- HF/ZrN(100) adsorption system with a bare substrate, coverage 0.73 per nm², reacted: split into F (on Zr) and H (on Zr), 1 F-H bond opened: RPBE (remark: the program warned about an electronic state) shortest bond from adsorbate F to surface Zr 1.98 Å
- Rh3 cluster adsorbed on clean GaN(10-10), lowest form found, unreacted with the surface: r²SCAN+rVV10 (remark: this method missed its lab check) binding energy per atom against isolated adatoms (positive if bound) 0.78 eV, energy to detach one atom as an isolated adatom 0.96 eV, energy per atom relative to the bulk metal 1.86 eV, binding energy per atom against free atoms (positive if bound) 3.93 eV